[DFT-LDA] tetragonal Cr2Sn (I4/mmm): density of states within about 0.2 eV of the Fermi level = 0.787 states/eV per atom, mean Fermi velocity = 3.459 10⁵ m/s
[rev-vdW-DF2+SOC] CuSnCl6 (R-3): density of states within about 0.2 eV of the Fermi level = 0.638 states/eV per atom, largest spin moment on one atom = 0.468 μB, largest orbital moment on one atom, in size = 0.061 μB
[DFT-LDA] trigonal CoNiW2P4 (P-3m1): density of states within about 0.2 eV of the Fermi level = 0.309 states/eV per atom
[rSCAN] cubic ZrSn6 (Fm-3m) (remark: doubtful: the k-mesh, or the interpolation on it, may be too coarse): density of states within about 0.2 eV of the Fermi level = 0.659 states/eV per atom
[MS2] TaNbMoAu (F-43m): density of states within about 0.2 eV of the Fermi level = 0.791 states/eV per atom, mean Fermi velocity = 3.870 10⁵ m/s
[PBEsol+SOC] trigonal WSnS2Se2 (P-3m1): density of states within about 0.2 eV of the Fermi level = 0.245 states/eV per atom
[DFT (PBEsol)] cubic Ir2Si (Fm-3m): density of states within about 0.2 eV of the Fermi level = 0.822 states/eV per atom, mean Fermi velocity = 6.599 10⁵ m/s, shear modulus (Hill average) = 73.55 GPa, Young's modulus (Hill average) = 202.7 GPa, Poisson's ratio (Hill average) = 0.378, longitudinal speed of sound in a polycrystal = 4.892 km/s
[WC] rhombohedral LaPd2Ga (R-3m): density of states within about 0.2 eV of the Fermi level = 0.538 states/eV per atom, mean Fermi velocity = 5.443 10⁵ m/s
[LAK] SrHg2Ge2 (I4/mmm): density of states within about 0.2 eV of the Fermi level = 0.345 states/eV per atom
[WC] cubic Ti6PtAu (Pm-3), on the lattice of Ti6PtIn: density of states within about 0.2 eV of the Fermi level = 1.223 states/eV per atom
[WC] rhombohedral CdB (R-3m), on the lattice of MgB: density of states within about 0.2 eV of the Fermi level = 0.253 states/eV per atom, mean Fermi velocity = 9.715 10⁵ m/s
[DFT (PBEsol)] Ru3Al2Si (P4/mmm): density of states within about 0.2 eV of the Fermi level = 0.598 states/eV per atom, shear modulus (Hill average) = 125.7 GPa, Young's modulus (Hill average) = 320.6 GPa, elastic constant C11 = 405.7 GPa, elastic constant C12 = 163.7 GPa, elastic constant C13 = 154.1 GPa